Within r2SCAN+rVV10, the reaction Si-C + H2O → Si-OH + H-C of one molecule with one Si-C bond in hydrogenated amorphous SiC with 42 atomic percent hydrogen (simulated as Si40C44H60) (single typical site, bond length 1.88 Å, first shell of target Si: 4 C, of leaving C: 2 H and 2 Si, angles to the bond at C: 107°, 108°, 111°) (remark: this method missed its lab check on reaction energies; the glass is a bond-switching model) is found to have a reaction energy relative to the gas-phase molecule and the pristine glass (negative = exothermic) of 0.46 eV.
the step in which adsorbed W(CH3) and adsorbed O react to give adsorbed W(CH2) and adsorbed OH on W(110) was studied in rev-vdW-DF2 (remark: this method puts whole depositions too far uphill), where its reaction energy E_rxn, non-interacting separate adsorbates equals 0.88 eV.
the reaction cyclo[C(CH2CH3)(O)CHCHCHCH]* → (EtCp)* + O* on Ru(10-15) was studied in optB88-vdW//rev-vdW-DF2 (remark: not checked against measurements), where its reaction energy E_rxn, non-interacting separate adsorbates equals -1.36 eV.
The reaction O-H* + HfCl4 → O-HfCl3* + HCl at a full inhibitor layer of bis(dimethylamino)dimethylsilane (bound by SiMe2(NMe2)2 + H* → SiC4H12N* + C2H7N; 1.7 per nm²), less one molecule per cell, on a-HfO2 with a surface OH coverage of 6.7 per nm² (1.19 nm² supercell) was studied in r2SCAN+rVV10 (remark: not checked against measurements; one patch of a glass that a learned potential made), where its ΔE, separated reactants → separated products equals -1.19 eV.
Within rev-vdW-DF2, SiCl3N(C(CH3)(NCH3))(CH3)_ad → Me-amd_ad + SiCl3_ad at the (011) surface of IrSi (Si-terminated, axis convention b < a < c) (Me-amd: N,N'-dimethylacetamidinate) (remark: not checked against measurements; a lower, chelated state may have been missed) is found to have a reaction energy E_rxn, non-interacting separate adsorbates of -1.58 eV.
c-[CCH(O)CH2CH2CCHCH2CH2]* + O* → c-[CCH(O)CH2CH2CCHCH2CH]* + OH* on Rh(111) was studied in rev-vdW-DF2 (remark: not checked against measurements), where its reaction energy E_rxn, non-interacting separate adsorbates equals -0.12 eV.
Within rev-vdW-DF2, AlClI(ads) → AlI(ads) + Cl(ads) on Al-terminated Al3Ti(110) (remark: this method puts whole depositions too far uphill) is found to have a reaction energy E_rxn, non-interacting separate adsorbates of 0.39 eV.
The reaction Ru(C6H6)(chd) → Ru(C6H6)* + chd (with further changes of bonds; Ru(C6H6)(chd) = (benzene)(1,3-cyclohexadiene)ruthenium) on amorphous SiO2 with 4.1 OH per nm² (1.45 nm² cell) was studied in rev-vdW-DF2//r2SCAN+rVV10 (remark: not checked against measurements; one patch of a glass that a learned potential made; other bonds change too; the slab has a lower form), where its ΔE, separated reactants → separated products equals 1.46 eV.